CaInVF₆ (P312) / TASK / maximum site-projected spin moment: 1.967 μ_B
CdMnS2 (Cm) / SCAN / maximum site-projected spin moment: 4.296 μ_B
EuHCl (europium hydride chloride) (P4/nmm), uniaxially strained by +0.5% along [110] / PBE0 / maximum site-projected spin moment: 6.815 μ_B
Gd2Si2O7 (C2/m) / PBEsol+SOC / maximum site-projected spin moment: 6.742 μ_B / maximum absolute m_orb over all atomic sites: 0.015 μ_B
RuF₂I₂ (Cmmm) / r²SCAN+rVV10 (remark: doubtful: the result may have an error that comes from the set-up or the analysis) / maximum site-projected spin moment: 1.231 μ_B
Zn₂CrO₄ (C2/c), using the Zn₂WO₄ cell parameters / BLYP / maximum site-projected spin moment: 1.708 μ_B
MgAg₂MnO₄ (P2/m), -2.25% biaxial strain parallel to (001) / DFT (PBEsol) / maximum site-projected spin moment: 2.490 μ_B / E_strain: 9.932 meV/atom / avg. in-plane stress (+ = tension): -6.364 GPa
Cr₂Se₂ClI (Pmm2), +1% biaxial strain parallel to (001) / r²SCAN+SOC / maximum site-projected spin moment: 3.168 μ_B / maximum absolute m_orb over all atomic sites: 0.020 μ_B